{"formula": "gas-phase dissociation SeMe(NEt2) → Se(NEt2) + CH3", "xc": "CCSD(T)//ωB97X-D3(BJ)", "remark": "not checked against measurements", "dissociation energy at 0 K [eV]": 2.21}
{"formula": "gas-phase dissociation Co(CO)2(NO)(PMe3) → Co(CO)2(PMe3) + NO", "xc": "PBE0-D3(BJ)//ωB97X-D3(BJ)", "remark": "not checked against measurements", "dissociation energy at 0 K [eV]": 2.10}
{"formula": "gas-phase dissociation AlMe2(OSiMe3) → AlMe2 + OSiMe3", "xc": "CCSD(T)//ωB97X-D3(BJ)", "remark": "not checked against measurements", "dissociation energy at 0 K [eV]": 6.00}
{"formula": "gas-phase dissociation YCl2(OSiMe3) → YCl2 + OSiMe3", "xc": "ωB97M-V//ωB97X-D3(BJ)", "remark": "not checked against measurements", "dissociation energy at 0 K [eV]": 5.84}
{"formula": "gas-phase dissociation Zr(vinyl)(NMe2)3 → Zr(NMe2)3 + C2H3", "xc": "B2GP-PLYP-D3(BJ)//ωB97X-D3(BJ)", "remark": "not checked against measurements", "dissociation energy at 0 K [eV]": 3.64}
{"formula": "the gas-phase dissociation W(CO)3(N2) → W(CO)2(N2) + CO", "xc": "CCSD(T)//ωB97X-D3(BJ)", "remark": "not checked against measurements", "dissociation energy at 0 K [eV]": 2.37}
{"formula": "gas-phase dissociation Ni(OH)(hfac) → Ni(OH) + hfac", "case": "hfac: hexafluoroacetylacetonato", "xc": "PBE0-D3(BJ)//ωB97X-D3(BJ)", "remark": "not checked against measurements", "dissociation energy at 0 K [eV]": 4.40}
{"formula": "gas-phase dissociation La(iPrCp) → La + iPrCp", "xc": "CCSD(T)//ωB97X-D3(BJ)", "remark": "not checked against measurements; a ground state's spin is unsure; spin-contaminated; an atom's spin-orbit lowering may be too small", "dissociation energy at 0 K [eV]": 4.07}
{"formula": "gas-phase dissociation Mo(C2Me2)(CO)5 → Mo(C2Me2)(CO)4 + CO", "case": "C2Me2: 2-butyne", "xc": "r2SCAN-D4//ωB97X-D3(BJ)", "remark": "not checked against measurements", "dissociation energy at 0 K [eV]": 1.08}
{"formula": "gas-phase dissociation SbMe2Ph → SbMePh + CH3", "xc": "PBE0-D3(BJ)//ωB97X-D3(BJ)", "remark": "not checked against measurements", "dissociation energy at 0 K [eV]": 2.40}
{"formula": "gas-phase dissociation MnCp(CO)2(OH2) → MnCp(CO)2 + H2O", "xc": "ωB97M-V//ωB97X-D3(BJ)", "remark": "not checked against measurements; a ground state's spin is unsure", "dissociation energy at 0 K [eV]": 0.55}
{"formula": "gas-phase dissociation TiH(vinyl)3 → Ti(vinyl)3 + H", "xc": "ωB97M-V//ωB97X-D3(BJ)", "remark": "not checked against measurements", "dissociation energy at 0 K [eV]": 2.35}
{"formula": "gas-phase dissociation Sc(OH)(OiPr)2 → Sc(OiPr)2 + OH", "xc": "B2GP-PLYP-D3(BJ)//ωB97X-D3(BJ)", "remark": "not checked against measurements", "dissociation energy at 0 K [eV]": 5.42}
{"formula": "gas-phase dissociation CrCp(NH2) → CrCp + NH2", "xc": "r2SCAN-D4//ωB97X-D3(BJ)", "remark": "not checked against measurements", "dissociation energy at 0 K [eV]": 3.73}
{"formula": "gas-phase dissociation InCl(OtBu) → In(OtBu) + Cl", "xc": "CCSD(T)//ωB97X-D3(BJ)", "remark": "not checked against measurements", "dissociation energy at 0 K [eV]": 1.96}
{"formula": "gas-phase dissociation CoCp(PF3) → Co(PF3) + Cp", "xc": "B2GP-PLYP-D3(BJ)//ωB97X-D3(BJ)", "remark": "not checked against measurements", "dissociation energy at 0 K [eV]": 3.50}
{"formula": "gas-phase dissociation ScCl2(OSiMe3) → ScCl2 + OSiMe3", "xc": "CCSD(T)//ωB97X-D3(BJ)", "remark": "not checked against measurements", "dissociation energy at 0 K [eV]": 6.31}
{"formula": "the gas-phase dissociation As(NEt2)2(OH) → As(NEt2)2 + OH", "xc": "B2GP-PLYP-D3(BJ)//ωB97X-D3(BJ)", "remark": "not checked against measurements", "dissociation energy at 0 K [eV]": 3.59}
{"formula": "the gas-phase dissociation W(CO)4(PMe3) → W(CO)3(PMe3) + CO", "xc": "ωB97M-V//ωB97X-D3(BJ)", "remark": "not checked against measurements", "dissociation energy at 0 K [eV]": 1.89}
{"formula": "gas-phase dissociation BMe2(hfac) → BMe2 + hfac", "case": "hfac: hexafluoroacetylacetonato", "xc": "PBE0-D3(BJ)//ωB97X-D3(BJ)", "remark": "not checked against measurements", "dissociation energy at 0 K [eV]": 5.51}
{"formula": "gas-phase dissociation TePhCl → TePh + Cl", "xc": "ωB97M-V//ωB97X-D3(BJ)", "remark": "not checked against measurements", "dissociation energy at 0 K [eV]": 2.56}
{"formula": "gas-phase dissociation CoCp(CO)(NMe3) → CoCp(CO) + NMe3", "xc": "B2GP-PLYP-D3(BJ)//ωB97X-D3(BJ)", "remark": "not checked against measurements; the double hybrid and the other functionals disagree; a ground state's spin is unsure; spin-contaminated", "dissociation energy at 0 K [eV]": -0.02}
{"formula": "gas-phase dissociation Fe(CO)4(PMe3) → Fe(CO)3(PMe3) + CO", "xc": "r2SCAN-D4//ωB97X-D3(BJ)", "remark": "not checked against measurements; the double hybrid and the other functionals disagree; a ground state's spin is unsure", "dissociation energy at 0 K [eV]": 2.15}
{"formula": "gas-phase dissociation Hf(OMe)4(py) → Hf(OMe)3(py) + OCH3", "case": "py: pyridine", "xc": "ωB97M-V//ωB97X-D3(BJ)", "remark": "not checked against measurements", "dissociation energy at 0 K [eV]": 4.35}
{"formula": "the gas-phase dissociation Si2Br6 → SiBr3SiBr2 + Br", "case": "parent molecule: hexabromodisilane", "xc": "CCSD(T)//ωB97X-D3(BJ)", "remark": "not checked against measurements", "dissociation energy at 0 K [eV]": 3.77}
{"formula": "ScCl₂(NiPr₂) → ScCl(NiPr₂) + Cl (gas phase)", "xc": "B2GP-PLYP-D3(BJ)//ωB97X-D3(BJ)", "remark": "not checked against measurements", "dissociation energy at 0 K [eV]": 5.48}